crystal; space group; case; theory; remark; result
tetragonal TiCoAl; I4mm, no. 107; uniaxial strain ∥ [001]: -1.5%; DFT-r2SCAN; -; "resistivity from phonons at 300 K (in the basal plane) 60.47 μΩ cm; resistivity from phonons at 300 K (along c) 42.52 μΩ cm; electron-phonon coupling constant λ 0.640; electrons' mean free path at 300 K 3.159 nm"
hexagonal Gd2O3; P-3m1; -3.6% biaxial strain in the (10-10) plane, other dimensions held; DFT-PBEsol; -; magnetic moment 2.80 μB per atom
orthorhombic SeOF2 (seleninyl fluoride); Pca21, no. 29; at 2 gigapascals; r²SCAN+D3(BJ); without LO-TO splitting; highest zone-center phonon 945 cm⁻¹
rhombohedral RaGa2H6; R3m, no. 160; -; HSE06+D3(BJ); -; computed smallest direct gap 3.220 eV